Within DFT-LDA, Ta3TeI7 (space group P6_3mc, #186) is found to have a computed largest spacing between adjacent energy levels near the Fermi level of 0.472 eV and a computed occupied-unoccupied gap of 0.472 eV.
RhPt2Al3 (space group P4/mmm, #123) was studied in GGA-PBEsol, where its incompressibility equals 205 GPa.
Mn2Cr3GaS8 (space group R-3m, #166) was studied in GGA-PBEsol, where its lattice constant a equals 6.985 Å and its c lattice constant equals 17.36 Å.
S-site Te (Te_S) (site 1 of 3) in a sheet of Pt2S3Se (8.33% Te) was studied in HSE (remark: doubtful), where its electron affinity (EA) equals 4.09 eV.
Within HSEsol, a two-dimensional crystal of HfZrS3Se (space group C2/m, #12) (3 layers) is found to have an electron affinity (EA) of 5.22 eV.
Within HSEsol, Ca-site In (In_Ca) (site 1 of 3) in Ca5MgS6 (space group C2/m, #12) (5% In) is found to have a computed largest spacing between adjacent energy levels near the Fermi level of 1.845 eV, a computed occupied-unoccupied gap of 0.788 eV, a total magnetic moment per cell of 1 Bohr magnetons and a largest local spin magnetic moment μ_spin of 0.341 Bohr magnetons.
the CaScSe2 (10-10) surface (space group R-3m, #166) (3.4 Å film) was studied in SOGGA (remark: doubtful: it includes the strain energy of another functional's geometry), where its surface energy per unit area equals 1.00 J/m^2.
MgC2O4 (space group P21/c) was studied in HSE, where its lattice constant a equals 5.376 Å, its lattice constant b equals 5.106 Å and its c lattice constant equals 6.069 Å.
the MgHgS2 (010) surface (space group Cm, #8) (3.8 Å film) was studied in WC (remark: doubtful: it includes the strain energy of another functional's geometry), where its surface energy per unit area equals 0.44 J/m^2.
The (10-10) surface of Sc4RuCu2Ga (space group R-3m) (6.6 Å film) was studied in r²SCAN, where its work function Φ equals 3.48 eV.
Sb-site Se (Se_Sb) (next to 4 Ga) in Ga3Al2P3Sb2 (space group R3m, #160) (1 in 8) was studied in MS-PBEl, where its density of states N(E) averaged over approximately E_F ± 0.4 eV equals 0.160 states/eV per atom.
ScSbSe3 (space group P2_1/m, #11) was studied in BEEF-vdW, where its ΔE_f equals -0.98 eV atom⁻¹.
Within DFT-LDA, a neutral K-site vacancy (V_K) (18-fold site) in K3Au3As2 (space group R-3m, #166) (32-atom cell, from the pure elements) (remark: doubtful: it includes the strain energy of another functional's geometry) is found to have an E_f of 2.01 eV.
Within r²SCAN, the Ti2Ge (10-10) surface (space group P-62m, #189) (17.9 Å film) is found to have a density of states N(E) averaged over approximately E_F ± 0.2 eV of 0.792 states/eV per atom.
Within GGA-PBEsol, a neutral Ba-site vacancy (V_Ba) (site 1 of 3) in Ba3Mn2CoO9 (space group R3m, #160) (30-atom cell) is found to have a density of states N(E) averaged over approximately E_F ± 0.4 eV of 0.495 states/eV per atom, a spin polarization near the Fermi level of -38.90 %, a total magnetic moment per cell of 3.715 Bohr magnetons and a largest local spin magnetic moment μ_spin of 2.308 Bohr magnetons.
Within PET-OMat-S (machine-learned potential), PtAg3Zn4 (space group P4/mmm, #123) (remark: doubtful: it relaxed to a cell whose proportions differ from the given one's by over 8%) is found to have a shear modulus (VRH average) of 28.79 GPa, an isotropic Young's modulus in the Voigt–Reuss–Hill (VRH) scheme of 78.74 GPa, a c11 of 160.7 GPa, a c12 of 60.36 GPa, a c13 of 89.39 GPa and a c33 of 102.9 GPa.
S-site Se (Se_S) in RhBiS2 (space group R-3m, #166) (1 in 14) was studied in DFT-LDA, where its density of states N(E) averaged over approximately E_F ± 0.4 eV equals 0.299 states/eV per atom.
Within r2SCAN+SOC, Sb-site Te (Te_Sb) in SrCu2SnSb2 (space group P-3m1, #164) (1 in 8) is found to have a substitutional energy of -0.34 eV.
WSi2C3 (space group Imm2, #44) was studied in GGA-PBEsol, where its density of states N(E) averaged over approximately E_F ± 0.2 eV equals 0.484 states/eV per atom.
Within optB88-vdW, a neutral Sb-site vacancy (V_Sb) (8-fold site) in RbMg4Sb3 (space group R-3m, #166) (32-atom cell, from the pure elements) (remark: doubtful: it includes the strain energy of another functional's geometry) is found to have an E_f of 2.99 eV.
Within PET-MAD-S 1.6 (machine-learned potential), Cd2Ge2P3As (space group C2, #5) is found to have an incompressibility of 68 GPa.
Hf3C (space group P6322) was studied in r²SCAN, where its ΔE_f equals -0.52 eV atom⁻¹.
Within vdW-DF, LaPd2Au (space group Pmma) (remark: doubtful: it includes the strain energy of another functional's geometry) is found to have a ΔE_f of -0.75 eV atom⁻¹.
Within HSE, the RuPt2 (001) surface (space group I4/mmm, #139) (5.8 Å film) is found to have a work function Φ of 5.44 eV.
The (001) surface of Hf2CrN3 (space group Immm) (13.8 Å film) was studied in HSEsol (remark: doubtful: it includes the strain energy of another functional's geometry), where its surface energy per unit area equals 3.11 J/m^2.
Within r²SCAN, the (10-10) surface of YPt2Al (space group P63/mmc) (3.7 Å film) is found to have a work function Φ of 3.48 eV.
A neutral Ti antisite on the S site (Ti_S) (3-fold site) in a sheet of titanium trisulphide (32-atom cell) was studied in HSE12s, where its computed largest spacing between adjacent energy levels near the Fermi level equals 0.556 eV and its computed occupied-unoccupied gap equals 0.556 eV.
Within r2SCAN+rVV10, the VSiSb (100) surface (space group P4/nmm, #129) (7.0 Å film) is found to have a surface energy per unit area of 1.72 J/m^2.
Sb substituting for Ge in KGeH3 (space group P21/m) (1 in 6) was studied in HSE (remark: doubtful: two programs disagree under PBEsol), where its total magnetic moment per cell equals 1 Bohr magnetons.
Within r²SCAN, W-site Mn (Mn_W) in TaWMo3N5 (space group P3m1, #156) (1 in 4) (remark: doubtful) is found to have a total magnetic moment per cell of 3.772 Bohr magnetons.
Within HSE, the (11-20) surface of Cs5CuSb2 (space group R-3m) (9.5 Å film) is found to have an ionization potential (IP) of 2.30 eV.
BaVAs2O8 (space group C2/m, #12) was studied in r²SCAN, where its total magnetic moment per atom equals 0.08 μB per atom.